DFT results

Compound; Space group; Theory; Remark; Result
HoMn12; No. 119; r2SCAN; 4f moments left out; "logarithmic derivative of the magnetic moment with respect to volume 0.73; B 67.1 GPa"
C12H36AgBiI12N4; No. 2; HSE06; -; calculated band gap 2.92 eV
Y2Ag2Ga3; No. 63; r2SCAN; -; "Drude plasma energy ħΩ_p 3.39 eV; Fermi velocity vF (rms) 3.70 ×10⁵ m/s; ρ0λ product 17.9 ×10⁻¹⁶ Ω m²; smallest intraband plasma frequency 2.77 eV; highest plasma frequency ωp in any direction 4.34 eV; ρλ along the most favorable axis 11.6 ×10⁻¹⁶ Ω m²"
BaAg2GaSn; No. 129; r2SCAN; -; asymmetry parameter η of the Sn EFG tensor 0.00